{"compound": "a 3-atom Sn cluster on monolayer WS2", "system": "lowest form found, unreacted with the surface", "method": "PBEsol", "remark": "the same calculation in r2SCAN+rVV10 missed its lab check", "Eb = [n E_adatom/slab − E_cluster/slab − (n − 1) E_slab]/n [eV]": 1.34, "E_detach (one atom to an isolated adatom) [eV]": 2.06}
{"compound": "amorphous mixed oxide of indium, gallium and zinc in the atomic proportions 1:2:1", "system": "O atom (bonded to 1 In and 2 Ga; 3.61 Å from the defect) at an O vacancy holding two H (charge +2; as one H on metal and a hydroxyl; the missing O was bonded to 1 In, 1 Ga and 1 Zn; nearest metals Zn at 1.9 Å, Ga at 2.1 Å, In at 2.9 Å, Ga at 3.3 Å and Ga at 3.3 Å)", "method": "r2SCAN", "remark": "not checked against measurements; a learned potential made the glass; without the cell's charged background, about 0.2 eV higher per unit of positive charge; with the core hole its sign may differ", "initial-state O 1s core-level binding energy shift relative to the O average in the defect-free film [eV]": 0.20, "initial-state contribution to the O 1s binding energy shift, referenced to the same atom with no defect present [eV]": -0.08}
{"compound": "Cl_S-doped HfS2 (P-3m1) at 5.56% site fraction, 1.7×10²¹ Cl/cm³", "system": "bulk layered structure, periodically repeated neutral impurities, r2SCAN+rVV10 lattice of the pure host, spin-orbit coupling not included", "method": "TASK on r2SCAN+rVV10 geometries", "remark": "the same calculation in HSE06 missed its lab check", "optical mass m_opt of the unperturbed host bands filled to the same electron concentration [m₀]": 0.733, "unscreened ħω_p (undoped host, rigid bands, same electron concentration) [eV]": 1.76}
{"compound": "B1-phase AlN with Ca occupying 4.17% and Ge occupying 4.17% of cation sites", "system": "no applied stress, one SQS realization with cell contents Al44Ca2Ge2N48", "method": "HSE06 on r2SCAN+rVV10 geometries", "remark": "not checked against measurements", "valence band offset relative to the wurtzite phase (anion-aligned) [eV]": 0.50, "CBM relative to wurtzite CBM (aligned at the anions) [eV]": 0.01}
{"compound": "cubic diamond (carbon)", "system": "Pt_{C}, charge -2, spin 1, about C3v symmetry, nucleus: Pt with 7 C at 1.89 to 2.52 Å, part of the defect and with the most spin", "method": "PBEsol on HSE06 geometries", "remark": "transition-metal guests' couplings missed their lab check; the ground state is unsure; much of the isotropic part may be the PAW potential's error; the orbital term is left out, and may be large", "isotropic hyperfine interaction a_iso with platinum-195 [MHz]": -202}
{"compound": "amorphous SiO2 surface with 4.1 OH groups per nm²", "system": "band of the bend of OH bonded to Si (the highest in wavenumber of 3 such; one mode per cell) at the reacting site before the step O-H* + SiMe3(OEt) → O-SiMe2(OEt)* + CH4, in-plane cell area of 1.5 nm²", "method": "PBEsol", "remark": "not checked against measurements; one small patch, and a learned potential made the glass", "out-of-plane IR intensity per cell [km/mol]": 21}
{"compound": "unmodified silver (111)", "system": "ordered monolayer of the phosphonic acid C11H25O4P (R-PO(OH)2 → RPO3H* + ½ H2, R = 11-hydroxyundecyl), packing density 3.97 molecules/nm², 2 per supercell", "method": "optB88-vdW on rev-vdW-DF2 geometries", "remark": "not checked against measurements; noisy by about 0.05 eV", "work function of the bare surface [eV]": 4.81}
{"compound": "hydroxylated α-Al2O3(0001), with 15.3 bridging OH per nm²", "system": "C atom (in CH3AlClO3; bonded to 3 H and O) of the adsorbed product of the step O-AlMeCl* + O3 → O-AlCl(OOOMe)* (earlier: AlMe2Cl monomer binds at O-H and loses Me as CH4), coverage 0.73 per nm²", "method": "HSE06 ΔSCF on r2SCAN+rVV10 geometries", "remark": "its lab check passed, but had no case like this; the product may have lower forms", "binding energy Eb of the carbon 1s level with respect to the vacuum level of the surface without adsorbates (calibrated to one measured line) [eV]": 290.54}
{"compound": "amorphous mixed oxide of indium, gallium and zinc in the atomic proportions 3:1:1", "system": "nearest metal to an H on metal at an O vacancy holding one H (charge -1; with two electrons trapped on metals)", "method": "HSE06 on r2SCAN geometries", "remark": "such values missed their lab check; a learned potential made the glass; most sites may ionize in a larger cell; some sites include a lasting rearrangement of the glass; most sites are probably less stable than at charge +1", "average absolute value of e²qQ/h (C_Q) for ⁷¹Ga at 5 such sites occupied by gallium [MHz]": 18.1, "minimum absolute ⁷¹Ga quadrupolar coupling constant C_Q among 5 sites where that atom is Ga [MHz]": 13.1, "largest magnitude of the ⁷¹Ga quadrupole coupling constant C_Q over 5 sites where the metal is Ga [MHz]": 26.8, "site-to-site variation (1σ) in the magnitude of the ⁷¹Ga nuclear quadrupole coupling constant C_Q among 5 gallium sites [MHz]": 5.4}
{"compound": "adsorbate-free rutile-type SnO2(110)", "system": "ordered monolayer of the phosphonic acid C7H9O3P (R-PO(OH)2 → RPO3H* + H*, R = benzyl, H* on a surface anion), packing density 3.11 molecules/nm², 2 per supercell", "method": "rev-vdW-DF2", "remark": "not checked against measurements; sensitive to the slab's thickness; a proton has passed between the heads, so the equation gives their average form", "SAM formation energy per molecule vs the unfunctionalized surface and gas-phase precursor (negative if exothermic) [eV]": -3.54, "reaction energy per unit area relative to the uncoated surface and gas-phase molecules (negative = favorable) [eV/nm²]": -11.0}
{"compound": "4H-carborundum", "system": "(S_{C} + C_{i}) complex, C site with quasi-cubic stacking, spin magnetic moments of 1 μB in the +3 charge state and 0 μB in the +2 charge state, with the +2 state in a metastable atomic configuration", "method": "DD-r2SCAN", "remark": "the pair isn't bound at some charges; such values missed their lab check", "vertical luminescence energy for conduction-band electron capture, initial defect charge +3 [eV]": 1.94, "optical ionization energy (vertical) for electron detrapping from charge +2 [eV]": 3.49, "E_abs for hole photoemission to the valence band from q = +3 (vertical) [eV]": 1.56}
{"compound": "W(110) (clean surface)", "system": "N atom (bonded to 2 H and C, and to W of the surface) of intact adsorbed BuNH2, surface concentration Γ = 0.88 nm⁻²", "method": "PBEsol ΔSCF on r2SCAN+rVV10 geometries", "remark": "not checked against measurements", "core-level N 1s binding-energy shift (relative to N bonded to 2 H and C in gaseous BuNH2, after adding the adsorbate-free surface's work function) [eV]": 0.14}